Simulation summary

At the PBE level, HfSnSiGeO8 (space group #44) shows an energy of mixing from Sn2SiGeO8 and Hf2SiGeO8 in the Immm structure of 10.45 meV/atom.